Relaxed structures from a DFT study of a neutral Bi atom on Si's site in clean Si(001)-2×1, strained by +1.5% in its plane

They can include metastable forms and reference structures, such as a clean host or a free molecule. Learned potentials proposed many of the starting structures, and made any amorphous part.

A slab (BiH32Si223, net moment 1 μB), relaxed in r2SCAN+rVV10 with the first 64 atoms held:
256
Lattice="15.6054 0 0 0 15.6054 0 0 0 30" pbc="T T F"
H 1.144 1.951 6
H 2.758 1.951 6
H 5.045 1.951 6
H 6.659 1.951 6
H 8.946 1.951 6
H 10.56 1.951 6
H 12.848 1.951 6
H 14.462 1.951 6
H 1.144 5.852 6
H 2.758 5.852 6
H 5.045 5.852 6
H 6.659 5.852 6
H 8.946 5.852 6
H 10.56 5.852 6
H 12.848 5.852 6
H 14.462 5.852 6
H 1.144 9.753 6
H 2.758 9.753 6
H 5.045 9.753 6
H 6.659 9.753 6
H 8.946 9.753 6
H 10.56 9.753 6
H 12.848 9.753 6
H 14.462 9.753 6
H 1.144 13.655 6
H 2.758 13.655 6
H 5.045 13.655 6
H 6.659 13.655 6
H 8.946 13.655 6
H 10.56 13.655 6
H 12.848 13.655 6
H 14.462 13.655 6
Si 0 1.951 6.955
Si 3.901 1.951 6.955
Si 7.803 1.951 6.955
Si 11.704 1.951 6.955
Si 0 5.852 6.955
Si 3.901 5.852 6.955
Si 7.803 5.852 6.955
Si 11.704 5.852 6.955
Si 0 9.753 6.955
Si 3.901 9.753 6.955
Si 7.803 9.753 6.955
Si 11.704 9.753 6.955
Si 0 13.655 6.955
Si 3.901 13.655 6.955
Si 7.803 13.655 6.955
Si 11.704 13.655 6.955
Si 0 0 8.3
Si 3.901 0 8.3
Si 7.803 0 8.3
Si 11.704 0 8.3
Si 0 3.901 8.3
Si 3.901 3.901 8.3
Si 7.803 3.901 8.3
Si 11.704 3.901 8.3
Si 0 7.803 8.3
Si 3.901 7.803 8.3
Si 7.803 7.803 8.3
Si 11.704 7.803 8.3
Si 0 11.704 8.3
Si 3.901 11.704 8.3
Si 7.803 11.704 8.3
Si 11.704 11.704 8.3
Si 1.95 0 9.639
Si 5.852 0 9.646
Si 9.753 0 9.639
Si 13.655 0.001 9.645
Si 1.951 3.901 9.639
Si 5.852 3.901 9.646
Si 9.754 3.901 9.639
Si 13.655 3.901 9.646
Si 1.95 7.803 9.639
Si 5.852 7.803 9.646
Si 9.753 7.803 9.639
Si 13.655 7.803 9.646
Si 1.951 11.704 9.639
Si 5.852 11.704 9.646
Si 9.754 11.704 9.639
Si 13.655 11.703 9.645
Si 1.95 1.951 10.979
Si 5.852 1.951 10.992
Si 9.753 1.951 10.979
Si 13.655 1.951 10.993
Si 1.95 5.852 10.979
Si 5.852 5.852 10.992
Si 9.753 5.852 10.979
Si 13.655 5.852 10.993
Si 1.951 9.753 10.979
Si 5.852 9.753 10.992
Si 9.754 9.753 10.98
Si 13.655 9.753 10.993
Si 1.95 13.655 10.979
Si 5.852 13.655 10.991
Si 9.754 13.655 10.979
Si 13.655 13.655 10.988
Si 0.008 1.951 12.33
Si 3.894 1.95 12.329
Si 7.81 1.95 12.329
Si 11.696 1.951 12.33
Si 0.008 5.851 12.33
Si 3.893 5.853 12.329
Si 7.81 5.851 12.329
Si 11.696 5.853 12.33
Si 0.008 9.753 12.33
Si 3.894 9.754 12.329
Si 7.81 9.754 12.329
Si 11.696 9.753 12.33
Si 0.006 13.655 12.326
Si 3.894 13.655 12.328
Si 7.81 13.654 12.328
Si 11.698 13.655 12.326
Si 3.893 -0.001 13.673
Si 7.817 -0.001 13.672
Si 0.008 3.902 13.675
Si 3.886 3.901 13.672
Si 7.811 3.901 13.674
Si 11.689 3.902 13.674
Si 0.015 7.802 13.674
Si 3.893 7.803 13.674
Si 7.818 7.803 13.672
Si 11.696 7.802 13.675
Si 0.007 11.706 13.671
Si 3.887 11.705 13.671
Si 7.811 11.705 13.673
Si 11.692 11.706 13.671
Si 0.012 15.603 13.671
Si 11.697 15.603 13.671
Si 13.658 0 14.992
Si 1.948 3.901 15.044
Si 5.847 3.899 14.991
Si 9.749 3.901 15.044
Si 13.65 3.901 14.993
Si 1.955 7.803 15.044
Si 5.857 7.805 14.991
Si 9.756 7.803 15.044
Si 13.66 7.803 14.993
Si 1.946 11.71 15.037
Si 5.847 11.706 14.992
Si 9.752 11.709 15.038
Si 13.651 11.704 14.992
Si 1.952 15.6 15.037
Si 5.857 15.603 14.992
Si 9.758 15.6 15.037
Si 5.851 1.949 16.324
Si 13.652 1.951 16.326
Si 5.852 5.852 16.321
Si 13.655 5.852 16.326
Si 5.853 9.755 16.324
Si 13.657 9.753 16.326
Si 5.852 13.655 16.33
Si 13.655 13.655 16.326
Si 1.942 1.944 16.39
Si 9.761 1.943 16.389
Si 1.95 5.852 16.401
Si 9.754 5.852 16.401
Si 1.943 9.761 16.39
Si 9.762 9.76 16.39
Si 1.953 13.655 16.399
Si 9.751 13.654 16.399
Si 3.93 1.932 17.693
Si 7.773 1.934 17.692
Si 11.741 1.948 17.708
Si 15.564 1.949 17.705
Si 3.945 5.853 17.705
Si 7.759 5.851 17.705
Si 11.743 5.852 17.708
Si 15.566 5.852 17.708
Si 3.931 9.77 17.692
Si 7.774 9.772 17.693
Si 11.745 9.756 17.706
Si 15.568 9.756 17.708
Si 3.942 13.656 17.713
Si 7.762 13.653 17.713
Si 11.74 13.655 17.703
Si 15.569 13.654 17.703
Si 3.945 3.885 19.027
Si 7.8 3.884 19.03
Si 15.567 3.9 19.049
Si 3.904 7.819 19.03
Si 7.759 7.819 19.027
Si 11.742 7.804 19.049
Si 11.778 11.707 19.047
Si 15.575 11.708 19.05
Si 11.734 15.602 19.05
Si 15.531 15.603 19.047
Si 3.932 -0.001 19.064
Si 11.778 3.902 19.052
Si 15.531 7.802 19.051
Si 3.979 11.706 19.058
Si 7.772 11.705 19.064
Si 7.725 15.603 19.058
Si 1.919 0.001 20.284
Si 1.965 3.897 20.286
Si 9.786 3.894 20.297
Si 1.918 7.81 20.296
Si 9.739 7.807 20.286
Si 1.979 11.708 20.28
Si 9.785 11.703 20.285
Si 9.726 15.601 20.279
Si 5.877 3.723 20.412
Si 5.827 7.981 20.412
Si 13.679 3.898 20.511
Si 13.63 7.806 20.511
Si 5.879 11.721 20.527
Si 13.681 11.714 20.501
Si 5.825 15.588 20.527
Si 13.629 15.596 20.5
Si 9.764 1.939 21.598
Si 1.94 1.951 21.597
Si 1.895 5.848 21.594
Si 9.808 5.856 21.594
Si 1.94 9.764 21.598
Si 9.763 9.753 21.597
Si 1.95 13.656 21.595
Si 9.754 13.654 21.595
Si 5.85 1.908 21.946
Si 13.656 1.936 21.883
Si 13.655 5.852 21.899
Si 5.855 9.795 21.946
Si 13.653 9.767 21.883
Si 5.853 13.655 21.922
Si 13.655 13.655 21.901
Bi 5.852 5.852 22.039
Si 0.101 1.84 23.111
Si 7.949 1.856 23.139
Si 3.753 2.049 23.138
Si 11.607 2.026 23.11
Si 11.62 5.757 23.136
Si 0.084 5.947 23.136
Si 0.096 9.678 23.11
Si 7.951 9.655 23.139
Si 3.755 9.848 23.138
Si 11.603 9.864 23.11
Si 3.779 13.548 23.128
Si 11.589 13.554 23.118
Si 0.115 13.756 23.118
Si 7.926 13.762 23.129
Si 3.5 5.714 23.322
Si 8.204 5.99 23.323
Si 0.987 11.713 23.846
Si 8.81 11.716 23.838
Si 2.894 15.593 23.839
Si 10.717 15.597 23.847
Si 0.93 3.883 23.878
Si 8.9 3.855 23.936
Si 2.804 7.849 23.936
Si 10.773 7.821 23.878
Si 0.671 -0.001 24.526
Si 8.492 -0.001 24.546
Si 11.132 3.873 24.536
Si 0.571 7.831 24.538
Si 3.211 11.705 24.543
Si 11.033 11.705 24.524
Si 3.131 3.808 24.671
Si 8.573 7.896 24.673

A slab (BiH32Si223, net moment 1 μB), relaxed in r2SCAN+rVV10 with the first 64 atoms held:
256
Lattice="15.6054 0 0 0 15.6054 0 0 0 30" pbc="T T F"
H 1.144 1.951 6
H 2.758 1.951 6
H 5.045 1.951 6
H 6.659 1.951 6
H 8.946 1.951 6
H 10.56 1.951 6
H 12.848 1.951 6
H 14.462 1.951 6
H 1.144 5.852 6
H 2.758 5.852 6
H 5.045 5.852 6
H 6.659 5.852 6
H 8.946 5.852 6
H 10.56 5.852 6
H 12.848 5.852 6
H 14.462 5.852 6
H 1.144 9.753 6
H 2.758 9.753 6
H 5.045 9.753 6
H 6.659 9.753 6
H 8.946 9.753 6
H 10.56 9.753 6
H 12.848 9.753 6
H 14.462 9.753 6
H 1.144 13.655 6
H 2.758 13.655 6
H 5.045 13.655 6
H 6.659 13.655 6
H 8.946 13.655 6
H 10.56 13.655 6
H 12.848 13.655 6
H 14.462 13.655 6
Si 0 1.951 6.955
Si 3.901 1.951 6.955
Si 7.803 1.951 6.955
Si 11.704 1.951 6.955
Si 0 5.852 6.955
Si 3.901 5.852 6.955
Si 7.803 5.852 6.955
Si 11.704 5.852 6.955
Si 0 9.753 6.955
Si 3.901 9.753 6.955
Si 7.803 9.753 6.955
Si 11.704 9.753 6.955
Si 0 13.655 6.955
Si 3.901 13.655 6.955
Si 7.803 13.655 6.955
Si 11.704 13.655 6.955
Si 0 0 8.3
Si 3.901 0 8.3
Si 7.803 0 8.3
Si 11.704 0 8.3
Si 0 3.901 8.3
Si 3.901 3.901 8.3
Si 7.803 3.901 8.3
Si 11.704 3.901 8.3
Si 0 7.803 8.3
Si 3.901 7.803 8.3
Si 7.803 7.803 8.3
Si 11.704 7.803 8.3
Si 0 11.704 8.3
Si 3.901 11.704 8.3
Si 7.803 11.704 8.3
Si 11.704 11.704 8.3
Si 1.951 0.002 9.637
Si 5.852 0 9.647
Si 9.754 0 9.638
Si 13.655 0 9.647
Si 1.95 3.902 9.638
Si 5.852 3.901 9.647
Si 9.753 3.901 9.639
Si 13.655 3.901 9.647
Si 1.951 7.802 9.638
Si 5.852 7.803 9.647
Si 9.754 7.803 9.639
Si 13.655 7.803 9.647
Si 1.95 11.702 9.637
Si 5.852 11.704 9.647
Si 9.753 11.704 9.638
Si 13.655 11.704 9.647
Si 1.951 1.952 10.979
Si 5.851 1.951 10.994
Si 9.753 1.951 10.979
Si 13.655 1.951 10.994
Si 1.951 5.852 10.978
Si 5.852 5.852 10.994
Si 9.753 5.852 10.979
Si 13.655 5.852 10.994
Si 1.951 9.752 10.979
Si 5.851 9.753 10.994
Si 9.753 9.753 10.979
Si 13.655 9.753 10.994
Si 1.951 13.655 10.971
Si 5.851 13.655 10.993
Si 9.753 13.655 10.977
Si 13.656 13.655 10.993
Si 7.811 1.95 12.33
Si 0.009 1.951 12.33
Si 3.892 1.952 12.331
Si 11.696 1.951 12.33
Si 0.01 5.852 12.33
Si 3.892 5.852 12.33
Si 7.811 5.852 12.33
Si 11.696 5.852 12.33
Si 0.009 9.752 12.331
Si 3.892 9.753 12.33
Si 7.811 9.753 12.33
Si 11.696 9.754 12.33
Si 0.014 13.655 12.324
Si 3.888 13.654 12.324
Si 7.812 13.655 12.328
Si 11.695 13.655 12.328
Si 11.689 -0.001 13.672
Si 0.017 3.902 13.675
Si 3.89 3.903 13.676
Si 7.818 3.901 13.673
Si 11.696 3.901 13.675
Si 0.011 7.801 13.676
Si 3.884 7.802 13.675
Si 7.811 7.802 13.675
Si 11.689 7.803 13.673
Si 0.022 11.707 13.668
Si 3.886 11.707 13.67
Si 7.818 11.705 13.672
Si 11.696 11.706 13.673
Si 0.015 15.603 13.67
Si 3.88 15.603 13.668
Si 7.811 15.604 13.673
Si 1.947 0.001 15.049
Si 1.954 3.902 15.05
Si 5.856 3.901 14.99
Si 9.757 3.899 15.044
Si 13.66 3.901 14.992
Si 1.947 7.802 15.05
Si 5.846 7.803 14.992
Si 9.75 7.805 15.044
Si 13.651 7.803 14.99
Si 1.954 11.703 15.049
Si 5.851 11.711 14.981
Si 9.757 11.706 15.044
Si 13.666 11.712 14.981
Si 5.84 15.597 14.981
Si 9.749 15.603 15.044
Si 13.656 15.598 14.98
Si 5.838 1.941 16.307
Si 13.668 1.94 16.31
Si 5.851 5.852 16.327
Si 13.655 5.852 16.327
Si 5.839 9.764 16.31
Si 13.669 9.763 16.307
Si 5.849 13.653 16.323
Si 13.658 13.656 16.323
Si 9.752 1.948 16.4
Si 1.95 1.953 16.408
Si 1.951 5.852 16.408
Si 9.753 5.852 16.397
Si 1.951 9.751 16.408
Si 9.754 9.755 16.4
Si 1.951 13.655 16.404
Si 9.753 13.655 16.403
Si 7.743 1.929 17.685
Si 11.761 1.929 17.686
Si 15.563 1.949 17.711
Si 3.944 1.951 17.711
Si 3.944 5.85 17.714
Si 7.767 5.853 17.707
Si 11.739 5.851 17.707
Si 15.563 5.854 17.714
Si 3.944 9.755 17.711
Si 7.746 9.775 17.686
Si 11.764 9.775 17.685
Si 15.563 9.753 17.711
Si 3.942 13.652 17.709
Si 7.759 13.655 17.705
Si 11.748 13.655 17.705
Si 15.565 13.657 17.709
Si 7.686 3.879 19.021
Si 11.772 3.878 19.024
Si 7.735 7.826 19.024
Si 11.821 7.825 19.021
Si 15.57 0 19.059
Si 3.941 3.901 19.062
Si 15.519 3.903 19.055
Si 3.988 7.801 19.055
Si 15.566 7.803 19.062
Si 3.937 11.704 19.059
Si 7.725 11.709 19.056
Si 11.744 11.708 19.055
Si 15.524 11.706 19.051
Si 3.983 15.604 19.051
Si 7.763 15.601 19.055
Si 11.782 15.601 19.056
Si 9.722 3.655 20.133
Si 9.785 8.049 20.133
Si 1.983 -0.001 20.273
Si 1.918 3.897 20.271
Si 1.983 7.807 20.271
Si 1.918 11.704 20.272
Si 9.731 11.738 20.276
Si 9.776 15.572 20.276
Si 5.827 3.897 20.542
Si 13.626 3.898 20.538
Si 5.881 7.806 20.538
Si 13.68 7.807 20.542
Si 5.826 11.706 20.521
Si 13.63 11.708 20.518
Si 5.877 15.602 20.518
Si 13.68 15.603 20.521
Si 1.952 1.949 21.588
Si 9.757 1.868 21.619
Si 1.951 5.852 21.573
Bi 9.753 5.852 21.583
Si 1.95 9.755 21.588
Si 9.749 9.836 21.619
Si 1.95 13.654 21.586
Si 9.753 13.655 21.603
Si 5.855 1.94 21.919
Si 13.654 1.945 21.918
Si 13.682 5.849 21.943
Si 5.824 5.855 21.943
Si 5.853 9.759 21.919
Si 13.652 9.764 21.919
Si 5.855 13.655 21.913
Si 13.652 13.654 21.913
Si 3.78 1.847 23.126
Si 11.585 1.862 23.13
Si 0.123 2.049 23.124
Si 7.922 2.027 23.136
Si 0.15 5.748 23.124
Si 3.751 5.956 23.124
Si 3.778 9.656 23.124
Si 11.584 9.677 23.135
Si 7.921 9.842 23.13
Si 0.121 9.858 23.127
Si 7.923 13.55 23.126
Si 0.121 13.553 23.122
Si 3.78 13.757 23.121
Si 11.584 13.759 23.126
Si 7.751 5.765 23.385
Si 11.755 5.939 23.384
Si 10.705 11.721 23.846
Si 1.001 15.602 23.85
Si 8.802 15.588 23.846
Si 2.898 3.896 23.856
Si 10.759 3.899 23.939
Si 1.004 7.809 23.856
Si 8.747 7.805 23.938
Si 2.899 11.708 23.85
Si 11.026 0.003 24.538
Si 0.676 3.896 24.542
Si 3.226 7.808 24.541
Si 0.676 11.707 24.539
Si 8.481 11.701 24.539
Si 3.224 15.603 24.537
Si 8.501 3.844 24.586
Si 11.006 7.861 24.586

A slab (BiH32Si223, net moment 1 μB), relaxed in r2SCAN+rVV10 with the first 64 atoms held:
256
Lattice="15.6054 0 0 0 15.6054 0 0 0 30" pbc="T T F"
H 1.144 1.951 6
H 2.758 1.951 6
H 5.045 1.951 6
H 6.659 1.951 6
H 8.946 1.951 6
H 10.56 1.951 6
H 12.848 1.951 6
H 14.462 1.951 6
H 1.144 5.852 6
H 2.758 5.852 6
H 5.045 5.852 6
H 6.659 5.852 6
H 8.946 5.852 6
H 10.56 5.852 6
H 12.848 5.852 6
H 14.462 5.852 6
H 1.144 9.753 6
H 2.758 9.753 6
H 5.045 9.753 6
H 6.659 9.753 6
H 8.946 9.753 6
H 10.56 9.753 6
H 12.848 9.753 6
H 14.462 9.753 6
H 1.144 13.655 6
H 2.758 13.655 6
H 5.045 13.655 6
H 6.659 13.655 6
H 8.946 13.655 6
H 10.56 13.655 6
H 12.848 13.655 6
H 14.462 13.655 6
Si 0 1.951 6.955
Si 3.901 1.951 6.955
Si 7.803 1.951 6.955
Si 11.704 1.951 6.955
Si 0 5.852 6.955
Si 3.901 5.852 6.955
Si 7.803 5.852 6.955
Si 11.704 5.852 6.955
Si 0 9.753 6.955
Si 3.901 9.753 6.955
Si 7.803 9.753 6.955
Si 11.704 9.753 6.955
Si 0 13.655 6.955
Si 3.901 13.655 6.955
Si 7.803 13.655 6.955
Si 11.704 13.655 6.955
Si 0 0 8.3
Si 3.901 0 8.3
Si 7.803 0 8.3
Si 11.704 0 8.3
Si 0 3.901 8.3
Si 3.901 3.901 8.3
Si 7.803 3.901 8.3
Si 11.704 3.901 8.3
Si 0 7.803 8.3
Si 3.901 7.803 8.3
Si 7.803 7.803 8.3
Si 11.704 7.803 8.3
Si 0 11.704 8.3
Si 3.901 11.704 8.3
Si 7.803 11.704 8.3
Si 11.704 11.704 8.3
Si 1.95 0.002 9.637
Si 5.852 0 9.647
Si 9.753 0 9.639
Si 13.655 0 9.647
Si 1.951 3.902 9.638
Si 5.852 3.901 9.647
Si 9.754 3.901 9.639
Si 13.655 3.901 9.647
Si 1.95 7.802 9.638
Si 5.852 7.803 9.647
Si 9.753 7.803 9.639
Si 13.655 7.803 9.647
Si 1.951 11.702 9.637
Si 5.852 11.704 9.647
Si 9.754 11.704 9.639
Si 13.655 11.704 9.647
Si 1.951 1.952 10.979
Si 5.852 1.951 10.994
Si 9.753 1.951 10.979
Si 13.655 1.951 10.994
Si 1.951 5.852 10.978
Si 5.852 5.852 10.994
Si 9.753 5.852 10.979
Si 13.655 5.852 10.994
Si 1.951 9.752 10.979
Si 5.851 9.753 10.994
Si 9.753 9.753 10.979
Si 13.655 9.753 10.994
Si 1.951 13.655 10.971
Si 5.851 13.655 10.993
Si 9.753 13.655 10.977
Si 13.655 13.655 10.993
Si 0.009 1.952 12.33
Si 3.892 1.952 12.33
Si 7.811 1.95 12.33
Si 11.696 1.95 12.33
Si 0.01 5.852 12.329
Si 3.892 5.852 12.329
Si 7.811 5.851 12.33
Si 11.696 5.853 12.33
Si 0.009 9.752 12.33
Si 3.892 9.752 12.33
Si 7.811 9.754 12.33
Si 11.696 9.754 12.33
Si 0.013 13.654 12.324
Si 3.888 13.655 12.324
Si 7.812 13.654 12.328
Si 11.695 13.655 12.328
Si 7.818 -0.001 13.672
Si 11.696 -0.001 13.673
Si 0.011 3.903 13.675
Si 3.884 3.903 13.675
Si 7.811 3.901 13.675
Si 11.689 3.901 13.673
Si 0.017 7.801 13.675
Si 3.891 7.801 13.676
Si 7.818 7.803 13.673
Si 11.696 7.803 13.675
Si 0.015 11.706 13.67
Si 3.88 11.707 13.668
Si 7.811 11.705 13.673
Si 11.689 11.705 13.672
Si 0.021 15.602 13.668
Si 3.887 15.603 13.67
Si 1.954 0.001 15.048
Si 1.948 3.902 15.049
Si 5.846 3.901 14.992
Si 9.75 3.899 15.045
Si 13.651 3.901 14.99
Si 1.954 7.802 15.049
Si 5.856 7.803 14.99
Si 9.757 7.805 15.045
Si 13.66 7.803 14.992
Si 1.947 11.703 15.048
Si 5.84 11.713 14.981
Si 9.749 11.706 15.044
Si 13.656 11.711 14.981
Si 5.851 15.598 14.981
Si 9.757 15.603 15.044
Si 13.666 15.597 14.981
Si 5.839 1.94 16.309
Si 13.669 1.94 16.307
Si 5.852 5.853 16.327
Si 13.655 5.851 16.327
Si 5.838 9.763 16.307
Si 13.667 9.763 16.309
Si 5.849 13.656 16.323
Si 13.658 13.653 16.323
Si 9.754 1.948 16.401
Si 1.951 1.953 16.407
Si 1.951 5.852 16.407
Si 9.753 5.852 16.397
Si 1.95 9.751 16.407
Si 9.752 9.756 16.401
Si 1.951 13.655 16.403
Si 9.753 13.655 16.404
Si 3.944 1.949 17.711
Si 7.746 1.93 17.686
Si 11.765 1.928 17.685
Si 15.563 1.951 17.711
Si 3.944 5.854 17.713
Si 7.767 5.851 17.707
Si 11.739 5.853 17.707
Si 15.563 5.85 17.713
Si 3.944 9.753 17.711
Si 7.742 9.775 17.685
Si 11.761 9.774 17.686
Si 15.563 9.755 17.711
Si 3.942 13.657 17.709
Si 7.759 13.655 17.706
Si 11.748 13.654 17.706
Si 15.565 13.653 17.709
Si 7.735 3.878 19.025
Si 11.821 3.878 19.021
Si 7.686 7.825 19.022
Si 11.772 7.825 19.025
Si 3.937 0 19.058
Si 15.524 -0.001 19.051
Si 3.988 3.903 19.055
Si 15.566 3.902 19.061
Si 3.941 7.803 19.062
Si 15.519 7.801 19.055
Si 3.983 11.705 19.051
Si 7.763 11.709 19.055
Si 11.781 11.708 19.056
Si 15.57 11.704 19.058
Si 7.725 15.601 19.056
Si 11.744 15.601 19.055
Si 9.785 3.654 20.134
Si 9.721 8.049 20.134
Si 1.918 0 20.272
Si 1.983 3.897 20.27
Si 1.919 7.807 20.27
Si 1.983 11.704 20.272
Si 9.775 11.737 20.276
Si 9.731 15.572 20.276
Si 5.88 3.897 20.539
Si 13.68 3.897 20.542
Si 5.826 7.807 20.542
Si 13.626 7.807 20.539
Si 5.877 11.708 20.519
Si 13.68 11.707 20.521
Si 5.826 15.603 20.521
Si 13.63 15.602 20.519
Si 1.95 1.95 21.588
Si 9.75 1.868 21.621
Si 1.95 5.852 21.572
Bi 9.753 5.851 21.584
Si 1.951 9.755 21.588
Si 9.757 9.835 21.621
Si 1.95 13.655 21.586
Si 9.753 13.654 21.602
Si 5.852 1.945 21.919
Si 13.652 1.94 21.919
Si 5.825 5.849 21.943
Si 13.682 5.855 21.943
Si 5.855 9.764 21.919
Si 13.654 9.759 21.919
Si 5.855 13.654 21.913
Si 13.651 13.655 21.913
Si 0.121 1.845 23.127
Si 7.921 1.863 23.13
Si 3.777 2.049 23.125
Si 11.586 2.029 23.137
Si 3.75 5.749 23.124
Si 0.151 5.955 23.123
Si 0.123 9.655 23.125
Si 7.921 9.675 23.137
Si 11.585 9.842 23.13
Si 3.78 9.858 23.127
Si 3.78 13.555 23.121
Si 11.583 13.552 23.126
Si 0.121 13.755 23.121
Si 7.923 13.758 23.126
Si 11.755 5.766 23.385
Si 7.751 5.938 23.386
Si 8.8 11.719 23.847
Si 10.707 15.591 23.847
Si 1.005 3.893 23.856
Si 8.748 3.899 23.939
Si 2.896 7.81 23.855
Si 10.758 7.806 23.938
Si 1.001 11.706 23.852
Si 2.899 15.603 23.852
Si 8.482 0.002 24.535
Si 3.227 3.897 24.543
Si 0.674 7.807 24.542
Si 3.226 11.709 24.538
Si 11.024 11.702 24.535
Si 0.675 15.601 24.538
Si 11.006 3.845 24.588
Si 8.5 7.859 24.588
